Calculated properties

crystal	space group	system	functional	remark	result
baddeleyite-type hafnia	-	Au_i defect, charge +2, spin 1/2, about Ci symmetry, nucleus: O with 3 Hf at 2.03 to 2.14 Å, 4.75 Å from the atom with the most spin, mean of 2 alike	DFT-HSE06	this charge is never the stable one	principal ¹⁷O hyperfine value (smallest in size) -1.29 MHz; principal ¹⁷O hyperfine value (middle in size) -1.39 MHz; principal ¹⁷O hyperfine value (largest in size) -4.88 MHz; core-polarization part of the isotropic ¹⁷O hyperfine coupling 0.90 MHz
lone Sc atom on a substrate-free h-BN monolayer with a four-atom hole left by taking out one N and its three nearest neighbours	-	-	rev-vdW-DF2 on r2SCAN+rVV10 geometries	not checked against measurements; leaving the opening costs more	barrier to pass through the sheet from where it lands 0.02 eV
CHCHC(C)O* + O* → CCHC(C)O* + OH* step on the (321) surface of Mo	-	-	RPBE//rev-vdW-DF2	-	activation barrier from the separately adsorbed reactants 1.28 eV
Al (aluminum)	Fm-3m	F_i defect, most stable site, F next to 4 Al, F taken from F2 gas	PBEsol on rescaled r2SCAN geometries	not checked against measurements	solution energy (without zero-point energy) -2.12 eV; solution energy (with zero-point energy from r2SCAN) -2.11 eV
K2Cu5Te5	Cmcm	r2SCAN structure, axes a < b < c	HSE06 + Boltzmann transport with a constant mean free path	not checked against measurements; without dispersion, so weakly bound layers or chains may lie too far apart	transverse orbital magnetoresistance Δρ/ρ (averaged over three axes, with field times mean free path at 100 T nm) 0.61 %; transverse orbital magnetoresistance Δρ/ρ (averaged over three axes, with field times mean free path at 1000 T nm) 38 %; longitudinal orbital magnetoresistance Δρ/ρ (averaged over three axes, with field times mean free path at 100 T nm) 0.22 %; longitudinal orbital magnetoresistance Δρ/ρ (averaged over three axes, with field times mean free path at 1000 T nm) 3.8 %
ScCu2Si2	I4/mmm	-	RPBE	-	lattice constant a 3.8601 Å; lattice constant c 10.1801 Å
amorphous In-Ga-Zn oxide (In:Ga:Zn = 1:3:6)	-	Zn atom (bonded to 4 O; 3.52 Å from the defect) at an O vacancy (charge 0; the missing O was bonded to 2 Ga and 2 Zn; nearest metals Ga at 1.4 Å, Ga at 1.6 Å, Zn at 2.1 Å, Zn at 2.5 Å and Zn at 3.3 Å)	LAK on r2SCAN geometries	such values missed their lab check; a learned potential made the glass	quadrupole coupling C_Q of ⁶⁷Zn 21.9 MHz
amorphous Si3N4 with 4.3 × 10¹⁴ F/cm² and 4.3 × 10¹⁴ NH/cm²	-	etch step (*N)2SiF2 + HF(g) + NH3(g) → (*N)SiF3 + *NH + NH3(g) (HF breaking the Si-N back bond, with NH3 as the proton's relay; once the site has reacted with 1 HF), at the Si that starts bonded to F at 1.58, F at 1.58, N at 1.72 and N at 1.74 Å, whose 1.72 Å bond breaks, 1.16 nm² cell	r2SCAN+rVV10	one patch of a glass that a learned potential made; one site of one small amorphous model; the surface is metastable, as it has a lower form	zero-point correction to the transition-state energy (relative to the separated reactants) 0.11 eV
gas-phase dissociative electron attachment e⁻ + PH2(NHMe) → PH(NHMe)⁻ + H	-	-	r2SCAN-D4//ωB97X-D3(BJ)	not checked against measurements	thermochemical threshold energy at 0 K 2.50 eV
non-crystalline InGaZnO4 formed by cooling at 3 kelvin per picosecond	-	nearest metal to an H on metal at an O vacancy holding one H (charge +1)	LAK ΔSCF on r2SCAN geometries	not checked against measurements; a learned potential made the glass; without the cell's charged background, about 0.2 eV higher per unit of positive charge; most sites include a lasting rearrangement of the glass	core-level Ga 2p binding-energy shift (relative to its element's mean in the defect-free film, mean over 9 sites where that is Ga) 0.19 eV; core-level Ga 2p binding-energy shift (relative to its element's mean in the defect-free film, lowest of 9 sites where that is Ga) -0.09 eV; core-level Ga 2p binding-energy shift (relative to its element's mean in the defect-free film, highest of 9 sites where that is Ga) 0.48 eV
zvyagintsevite (Pd3Pb)	-	-	RPBE + Boltzmann transport with electron-phonon scattering	the same calculation in r2SCAN missed its lab check	phonon-limited resistivity at 295 K 30.7 μΩ cm; electron mean free path at 295 K, as ρλ over the phonon-limited resistivity 21.8 nm
4H-SiC (P63mc) with B on 2.78% of the Si sites (1.3×10²¹ cm⁻³)	-	periodic array of neutral dopants, site beside 4 C (hexagonal), at the undoped r2SCAN lattice, site symmetry 3m, no spin-orbit coupling	DFT-r2SCAN	not checked against measurements; another form is close in energy, and other methods may prefer it	Fermi level below the valence band edge (undoped host with as many holes in rigid bands) 0.197 eV; density of states at the Fermi level (undoped host with as many holes in rigid bands) 1e+22 per eV per cm³
gaseous Mo(EtCp)⁺	-	triplet, rearranged, cation of: (ethylcyclopentadienyl)molybdenum	B2GP-PLYP-D3(BJ)//ωB97X-D3(BJ)	the singlet is spin-contaminated, so the true gap is probably about twice this	electronic energy of the singlet relative to the triplet 0.34 eV
bare W(110) surface	-	reaction Mo(CO)6 → Mo(CO)5* + CO*, 1.13 nm² cell, gas at 10 Pa	transition-state theory on optB88-vdW//r2SCAN+rVV10	r2SCAN+rVV10 missed its lab check on sticking probabilities; from a constrained structure, not a true saddle; the adsorbed molecule has a nearly broken bond; with estimated vibrations	log10 of the net rate per site in s⁻¹, ignoring competing reactions (150 °C) 4.2; log10 of the net rate per site in s⁻¹, ignoring competing reactions (250 °C) 4.1; log10 of the net rate per site in s⁻¹, ignoring competing reactions (350 °C) 4.1; log10 of the net rate per site in s⁻¹, ignoring competing reactions (450 °C) 4.0
amorphous multicomponent oxide with In, Ga and Zn cations in a mole ratio of 5:1:3	-	O atom (bonded to 3 In and 1 Ga at 1.86 to 2.39 Å), defect-free, quenched sample 2	LAK on r2SCAN geometries	such values missed their lab check; a learned potential made the glass; the sign means little, as η is near 1	quadrupole coupling C_Q of ¹⁷O -1.60 MHz
GaN(0001) with θ(OH) = 0.75 and θ(H2O) = 0.25 per top-layer Ga atom	-	reaction OH* + BuSH → SBu* + H2O (BuSH = butanethiol), 1.05 nm² cell	optB88-vdW//r2SCAN+rVV10	not checked against measurements; other bonds change too; the polar slab has an unscreened field; the slab has a lower form	reaction energy (from the separated reactants to the adsorbed products) -0.67 eV; reaction energy (from the separated reactants to the separated products) -0.14 eV; desorption energy of the gaseous product 0.53 eV